Calculated properties

r²SCAN+rVV10 run on K1 Sb1 Te2 (#166) finished: binding energy of a hydrogen-like donor = 3.0 meV, orbital radius of a hydrogen-like donor = 69.5 Å, static permittivity that screens a point charge = 37.5
r²SCAN run on Be1 Cd1 Cu1 Ga1 Te4 (#82) finished: binding energy of a hydrogen-like donor = 27.9 meV, orbital radius of a hydrogen-like donor = 22.5 Å, static permittivity that screens a point charge = 11.3
r²SCAN run on Al1 As6 Cu3 Ga7 In1 S6 (#25) finished: binding energy of a hydrogen-like donor = 10.0 meV, orbital radius of a hydrogen-like donor = 60.1 Å, static permittivity that screens a point charge = 11.9
r²SCAN+rVV10 run on As1 Ga1 Hg1 Se3 Zn2 (#25) finished: binding energy of a hydrogen-like donor = 5.3 meV, orbital radius of a hydrogen-like donor = 100.8 Å, static permittivity that screens a point charge = 13.6
r²SCAN run on Ca1 Cu2 Se2 (#164) finished: binding energy of a hydrogen-like donor = 11.8 meV, orbital radius of a hydrogen-like donor = 45.3 Å, static permittivity that screens a point charge = 13.4
r²SCAN+rVV10 run on Sr3As4 (Fdd2) finished: binding energy of a hydrogen-like donor = 26.1 meV, orbital radius of a hydrogen-like donor = 17.7 Å, static permittivity that screens a point charge = 15.5
r²SCAN+rVV10 run on Cu1 Li1 Te1 (#216) finished: binding energy of a hydrogen-like donor = 19.2 meV, orbital radius of a hydrogen-like donor = 24.9 Å, static permittivity that screens a point charge = 14.3
r²SCAN run on H6 Mg1 Na2 Ru1 (#225) finished: binding energy of a hydrogen-like donor = 93.13 meV, orbital radius of a hydrogen-like donor = 7.7 Å, static permittivity that screens a point charge = 10.2
r²SCAN+rVV10 run on Be1 Cd1 Te2 (#122) finished: binding energy of a hydrogen-like donor = 56.6 meV, orbital radius of a hydrogen-like donor = 12.7 Å, static permittivity that screens a point charge = 9.9
r²SCAN run on Ag2 Ge1 Hg1 S4 (#121) finished: binding energy of a hydrogen-like donor = 8.6 meV, orbital radius of a hydrogen-like donor = 60.7 Å, static permittivity that screens a point charge = 13.9
r²SCAN run on low-pressure Mg3BN3 finished: binding energy of a hydrogen-like donor = 85.4 meV, orbital radius of a hydrogen-like donor = 10.2 Å, static permittivity that screens a point charge = 8.3
r²SCAN+rVV10 run on BaSr7In4O12Cl4 (Cm) finished: binding energy of a hydrogen-like donor = 39.19 meV, orbital radius of a hydrogen-like donor = 12.8 Å, static permittivity that screens a point charge = 14.5
r²SCAN+rVV10 run on InGa3As4 (I-42m) finished: binding energy of a hydrogen-like donor = 3.0 meV, orbital radius of a hydrogen-like donor = 170.1 Å, static permittivity that screens a point charge = 14.1
r²SCAN run on Ga3 O6 Sc1 (#33) finished: binding energy of a hydrogen-like donor = 25.8 meV, orbital radius of a hydrogen-like donor = 17.6 Å, static permittivity that screens a point charge = 15.8
r²SCAN+rVV10 run on S1 Sn1 (#29) finished: binding energy of a hydrogen-like donor = 14.4 meV, orbital radius of a hydrogen-like donor = 23.2 Å, static permittivity that screens a point charge = 20.7
r²SCAN run on Cu1 S3 Sc1 Zn1 (#160) finished: binding energy of a hydrogen-like donor = 160.7 meV, orbital radius of a hydrogen-like donor = 3.1 Å, static permittivity that screens a point charge = 14.2